- a Si dangling bond (backed by three Si) with N in place of the Si near the interface of HfO2 on Si(001), 0.6 Å into the Si from interface 1, the upper (001) face of Si against HfO2: hybrid DFT (HSE06) (remark: one site in one model; this method missed its lab check) isotropic Si-29 hyperfine coupling of the atom with the most spin (charge state -1) -258.7 MHz
- O vacancy near the amorphous SiO<sub>2</sub>/amorphous InGaZnO<sub>4</sub> interface, 0.8 Å from interface 1 in a-InGaZnO<sub>4</sub>, coordinated by 1 Ga, 1 In and 1 Si: hybrid DFT (HSE06) (remark: one site in one model; this method missed its lab check) isotropic Si-29 hyperfine coupling of the atom with the most spin (charge state +1) -808.3 MHz
- Si occupying one C site near the interface between (11-20)-oriented 4H-SiC and its SiO<sub>2</sub> overlayer, 0.3 Å into the 4H-SiC from interface 2, at a site bonded to 1 O + 3 Si: hybrid DFT (HSE06) (remark: one site in one model; this method missed its lab check) isotropic Si-29 hyperfine coupling of the atom with the most spin (charge state +1) -281.9 MHz
- V_Ge near the SiO<sub>2</sub>/Si<sub>0.75</sub>Ge<sub>0.25</sub>(001) interface with Si<sub>0.75</sub>Ge<sub>0.25</sub> coherently strained to Si, d<sub>int</sub> = 7.7 Å in Si<sub>0.75</sub>Ge<sub>0.25</sub> (interface #1), 1NN shell: 1 Ge, 3 Si: hybrid DFT (HSE06) (remark: one site in one model; this method missed its lab check) isotropic Si-29 hyperfine coupling of the atom with the most spin (charge state -1) -279.2 MHz
- N_2O≡Si dangling bond near the Si(001)/Si<sub>4</sub>O<sub>5</sub>N<sub>2</sub> interface, 1.9 Å into the a-Si<sub>4</sub>O<sub>5</sub>N<sub>2</sub> from interface 1: hybrid DFT (HSE06) (remark: one site in one model; this method missed its lab check) isotropic Si-29 hyperfine coupling of the atom with the most spin (charge state 0) -1036.1 MHz
- interstitial Si near the interface of SiO2 on Si3N4, 6.6 Å into the amorphous Si3N4 from interface 2, bonded to 4 N at charge +4, bonded to 1 H + 2 N + 1 Si at charge -2: hybrid DFT (HSE06) (remark: one site in one model; the defect moves or rebonds away from this site; this method missed its lab check) isotropic Si-29 hyperfine coupling of the atom with the most spin (charge state +1) -723.6 MHz
- an O vacancy near the interface of HfO2/SiO2 on Si(001), 2.2 Å into the amorphous SiO2 from interface 1, the upper (001) face of Si against SiO2, at a site bonded to 2 Si: hybrid DFT (HSE06) (remark: one site in one model; this method missed its lab check) isotropic Si-29 hyperfine coupling of the atom with the most spin (charge state +1) -1273.5 MHz
- a Ge vacancy near the interface of pseudomorphic Si0.75Ge0.25 on Si(001), 7.6 Å into the Si0.75Ge0.25 from interface 1, at a site bonded to 2 Ge + 2 Si: hybrid DFT (HSE06) (remark: one site in one model; this method missed its lab check) isotropic Si-29 hyperfine coupling of the atom with the most spin (charge state -1) -412.6 MHz
- O vacancy with 2 La in place of Hf and Zr beside it near the interface of orthorhombic Hf0.5Zr0.5O2(100) on amorphous SiO2, in o-Hf<sub>0.5</sub>Zr<sub>0.5</sub>O<sub>2</sub>, 0.3 Å away from interface 1: hybrid DFT (HSE06) (remark: one site in one model; this method missed its lab check) isotropic Si-29 hyperfine coupling of the atom with the most spin (charge state -1) -1432.8 MHz
- O vacancy near the interface of SiO<sub>2</sub> on the polar faces of GaN, 5.8 Å inside the a-SiO<sub>2</sub> layer, measured from interface 1 with the Ga-face (0001) of GaN, site bonded to 2 Si atoms: hybrid DFT (HSE06) (remark: one site in one model; this method missed its lab check) isotropic Si-29 hyperfine coupling of the atom with the most spin (charge state +1) -1134.2 MHz
- Si(001)/SiO<sub>2</sub> interface, Si dangling bond (backed by three Si, a model of the Pb1 centre) with added O near the interface, 0.7 Å from interface 2 on the Si side: hybrid DFT (HSE06) (remark: one site in one model; the passivant also bonds to other atoms; the defect moves or rebonds away from this site; this method missed its lab check) isotropic Si-29 hyperfine coupling of the atom with the most spin (charge state 0) -471.5 MHz
- Si vacancy with added 2 H near the interface of Si3N4 on Si(001), 3.8 Å from interface 1 on the Si side: hybrid DFT (HSE06) (remark: one site in one model; this method missed its lab check) isotropic Si-29 hyperfine coupling of the atom with the most spin (charge state +1) -273.4 MHz
- O vacancy near the interface of a Hf<sub>0.5</sub>Zr<sub>0.5</sub>O<sub>2</sub> and SiO<sub>2</sub> bilayer on Si(001), Hf<sub>0.5</sub>Zr<sub>0.5</sub>O<sub>2</sub> outermost, 2.3 Å into the amorphous SiO2 from interface 3, the second interface of SiO2 with Hf0.5Zr0.5O2, at a site bonded to 2 Si: hybrid DFT (HSE06) (remark: one site in one model; this method missed its lab check) isotropic Si-29 hyperfine coupling of the atom with the most spin (charge state +1) -1106.3 MHz
- interstitial hydrogen near the interface of a HfO<sub>2</sub>/SiO<sub>2</sub> stack on Si<sub>0.75</sub>Ge<sub>0.25</sub>(001) strained to the Si lattice, 0.4 Å into Si<sub>0.75</sub>Ge<sub>0.25</sub> from its (001) underside (interface 4, with SiO<sub>2</sub>), Si coordination 2 at defect charge +1 and 1 at defect charge -1: hybrid DFT (HSE06) (remark: one site in one model; this method missed its lab check) isotropic Si-29 hyperfine coupling of the atom with the most spin (charge state 0) -221.0 MHz
- O vacancy near the amorphous Al<sub>2</sub>O<sub>3</sub>/amorphous SiO<sub>2</sub> interface, site in the amorphous SiO<sub>2</sub> film, 4.7 Å off interface 1, CN = 2 (Si): hybrid DFT (HSE06) (remark: one site in one model; this method missed its lab check) isotropic Si-29 hyperfine coupling of the atom with the most spin (charge state +1) -348.1 MHz
- N vacancy near the interface of Si<sub>3</sub>N<sub>4</sub> on the polar faces of GaN, 1.4 Å inside the a-Si<sub>3</sub>N<sub>4</sub> layer, measured from interface 2 with the N-face (000-1) of GaN, site bonded to 3 Si atoms: hybrid DFT (HSE06) (remark: one site in one model; this method missed its lab check) isotropic Si-29 hyperfine coupling of the atom with the most spin (charge state 0) -621.4 MHz
- interstitial Hf near the interface of monoclinic HfO2(001) on amorphous SiO2, 1.1 Å into the amorphous SiO2 from interface 2, bonded to 5 O at charge +4, bonded to 6 O at charge -2: hybrid DFT (HSE06) (remark: one site in one model; the defect moves or rebonds away from this site; this method missed its lab check) isotropic Si-29 hyperfine coupling of the atom with the most spin (charge state -1) -186.1 MHz
- Si dangling bond back-bonded to two Si and one O near the Al<sub>2</sub>O<sub>3</sub>/Si(001) interface, 0.6 Å deep in Si, interface 2, bottom Si(001)/Al<sub>2</sub>O<sub>3</sub> interface: hybrid DFT (HSE06) (remark: one site in one model; this method missed its lab check) isotropic Si-29 hyperfine coupling of the atom with the most spin (charge state 0) -415.4 MHz
- an O vacancy near the interface of SiO2 on Si0.5Ge0.5(001) strained to Si, 4.5 Å into the amorphous SiO2 from interface 2, at a site bonded to 2 Si: hybrid DFT (HSE06) (remark: one site in one model; this method missed its lab check) isotropic Si-29 hyperfine coupling of the atom with the most spin (charge state +1) -1140.8 MHz
- a Si dangling bond (backed by three N) near the interface of Si3N4 on the polar faces of Al0.25Ga0.75N, 5.1 Å into the amorphous Si3N4 from interface 2, the N face, (000-1), of Al0.25Ga0.75N against Si3N4: hybrid DFT (HSE06) (remark: one site in one model; this method missed its lab check) isotropic Si-29 hyperfine coupling of the atom with the most spin (charge state 0) -834.8 MHz